formula & symmetry & system & method & result \\
\hline
orthorhombic HfNi7Mn8 & #65 & middle pair & r²SCAN+rVV10 & net spin moment of the cell 69.42 μB; largest spin moment on one atom 3.826 μB \\
tetragonal AgCu2SbTe4 & #121 & - & DFT-r2SCAN & lattice constant a 6.223 Å; lattice constant c 12.21 Å \\
tetragonal ordered Sr0.5Ca0.5O & #123 & - & GW (G₀W₀@r²SCAN) & calculated widest gap near the Fermi level 5.415 eV; calculated gap between filled and empty levels 5.415 eV \\
rhombohedral Ta2W2Mo & #166 & point defect Hf_W, 1 in 14 & DFT-r2SCAN & substitution energy 0.66 eV \\
monoclinic PtSeO3 & #11 & - & r²SCAN+rVV10 & electron effective mass 1.42 electron masses \\
tetragonal V4Rh4Co & #139 & (0 0 1) surface, 3.6 Å film & DFT-PBEsol & surface energy 2.82 J/m² \\
Sb2SeTe2 & - & neutral Te-on-Sb antisite (next to 2 Se and 4 Te) in a sheet, 20-atom cell & DFT-HSE06 & calculated gap between filled and empty levels 0.000 eV \\
Nb3S4 & P63/m & Gd substituting for Nb, 1 in 12 & DFT-PBEsol & lattice constant a 9.564 Å; lattice constant c 3.385 Å; mean distance from the doped site to its 8 nearest neighbours 2.811 Å; change in volume per atom 3.856 % \\